Computed values

1. tetragonal Rh2Pt9Au in P4/mmm, no. 123, neutral interstitial N, relative to the pure elements, supercell of 24 atoms: DFT (PBEsol) defect formation energy 2.0 eV
2. monoclinic ScNi5Ga7 in C2, no. 5, neutral Sc on the Ga site (next to 5 Ga, 5 Ni and 2 Sc), relative to the pure elements, supercell of 26 atoms: OFR2 (remark: doubtful: it includes the strain energy of another functional's geometry) defect formation energy 0.1 eV